Computed values

B1 NaF, (111)-plane biaxial strain: +2%
functional: GGA-PBE
strain energy E_s: 2.264 meV atom⁻¹
average in-plane stress (tensile positive): 1.683 GPa

Cu7MgS6Se2 (P3m1, #156)
functional: r²SCAN
crystallographic density D_x: 4.582 g/cm3
average distance from each atom to its closest neighbor: 2.263 Å
unit-cell parameter a: 3.731 Å
length of lattice vector c: 24.63 Å
Cu-site bond length averaged over the 4 nearest neighbours: 2.283 Å